{"compound": "K₂PtS₂", "space_group": "Cmc2₁", "system": "at 3 GPa", "method": "GW (G0W0 from PBE)", "calculated energy gap [eV]": 2.6}
{"compound": "MoNbV", "space_group": "P3m1", "method": "r2SCAN", "N(E) within ~0.2 eV of EF [states/eV per atom]": 1.058, "⟨vF⟩ [10⁵ m/s]": 4.111, "polarization-averaged intraband plasma energy [eV]": 6.781, "in-plane Drude plasma frequency [eV]": 6.828, "ħω_p,c [eV]": 6.687, "direction-averaged resistivity scaling figure of merit (ρ0λ) [10⁻¹⁶ Ω m²]": 5.870}
{"compound": "CdKP", "space_group": "P6̄m2", "method": "M11", "calculated minimum direct band gap [eV]": 4.976}
{"compound": "InGa2BSb3P", "space_group": "Cm", "system": "+2% biaxial strain in the (010) plane, other dimensions held", "method": "CAM-B3LYP", "remark": "doubtful: the cell isn't fully relaxed", "strain energy per atom [meV atom⁻¹]": 10.90, "avg. in-plane stress (+ = tension) [GPa]": 3.333}
{"compound": "CuTl2PS2", "space_group": "I-4m2", "method": "PET-OMat-S (machine-learned potential)", "compression modulus [GPa]": 53}
{"compound": "CdSc₂Se₄", "space_group": "P4̄2m", "method": "DD-r2SCANH", "calculated energy gap [eV]": 3.3}
{"compound": "BiNb₆Sn", "space_group": "Pm3̄", "method": "PBEsol", "N(E) within ~0.2 eV of EF [states/eV per atom]": 1.230}
{"compound": "MoTi₂", "space_group": "P4/mmm", "method": "PBEsol", "c-axis resistivity–mean free path product [10⁻¹⁶ Ω m²]": 13.76}
{"compound": "CsF₆LiSn", "space_group": "P312", "method": "DSH", "calculated energy gap [eV]": 12.1}
{"compound": "As₂Sn₂TiZr", "space_group": "P4mm", "method": "PET-MAD-S 1.6 (machine-learned potential)", "compression modulus [GPa]": 102}
{"compound": "AlGaIr₄Y₂Zr₂", "space_group": "C222", "method": "r2SCAN", "formation enthalpy [eV atom⁻¹]": -0.9}
{"compound": "AsB₂Sb", "space_group": "P4̄m2", "method": "HSE06", "remark": "doubtful: it includes the strain energy of another functional's geometry", "ΔE_mix vs. F4̄3m BAs and F4̄3m BSb [meV atom⁻¹]": 68.19}
{"compound": "C₃InLuN₆", "space_group": "R3c", "method": "CAM-B3LYP", "transverse wave speed cT in a polycrystalline solid [km s⁻¹]": 2.701, "Debye temperature (elastic) [K]": 367.7}
{"compound": "CdMgS₅Zn₃", "space_group": "R3m", "system": "+2% uniaxial strain along [1-100], other dimensions held", "method": "PBEsol", "strain energy per atom [meV atom⁻¹]": 2.657, "uniaxial stress (tension positive) [GPa]": 2.016}
{"compound": "CoIr₂Ru₂", "space_group": "Immm", "method": "r2SCAN", "formation enthalpy [eV atom⁻¹]": 0.1}
{"compound": "Na2LiTlI4", "space_group": "Cmmm", "system": "-1% biaxial strain in the (010) plane", "method": "PBEsol", "volume per atom [Å^3/atom]": 32}
{"compound": "TaCu", "space_group": "Cmcm", "method": "BEEF-vdW", "N(E) within ~0.2 eV of EF [states/eV per atom]": 0.701, "⟨vF⟩ [10⁵ m/s]": 3.964}
{"compound": "Ag₂CaLa", "space_group": "Fm3̄m", "method": "PBEsol", "stiffness matrix element C44 [GPa]": 25.68, "Poisson's ratio from the Hill-averaged bulk and shear moduli": 0.323, "longitudinal sound velocity vl (polycrystalline) [km s⁻¹]": 3.542, "transverse wave speed cT in a polycrystalline solid [km s⁻¹]": 1.810, "Debye temperature (elastic) [K]": 205.7}
{"compound": "IrTi₄Zn₃", "space_group": "P4/mmm", "method": "r2SCAN", "calculated energy gap [eV]": 0.0}
{"compound": "Pb₃Se₂Sn₃Te₄", "space_group": "C2/m", "system": "+3% biaxial strain in the (010) plane, other dimensions held", "method": "r2SCAN0", "calculated energy gap [eV]": 1.3}
{"compound": "AuCs₂H₆In", "space_group": "Cm", "method": "HSE06", "compression modulus [GPa]": 7}
{"compound": "BiBr3", "space_group": "C2/m", "method": "r2SCAN+rVV10", "a [Å]": 7.132, "b-axis lattice constant [Å]": 12.35, "lattice parameter c [Å]": 6.825, "mass density [g/cm3]": 5.282, "mean distance to the closest neighbouring atom [Å]": 2.873, "angle between the a and c axes of the conventional cell [degrees]": 110.2, "experiment": "BiBr3 (P21/c): density 5.6 g/cm³"}
{"compound": "As₂Ga₂In₅P₅", "space_group": "R3m", "system": "at 3 GPa", "method": "HSE06", "remark": "without LO-TO splitting", "top zone-centre optical mode [cm^-1]": 388}
{"compound": "aluminum niobate", "space_group": "Cmmm", "method": "DD-r2SCANH", "calculated minimum direct band gap [eV]": 3.648}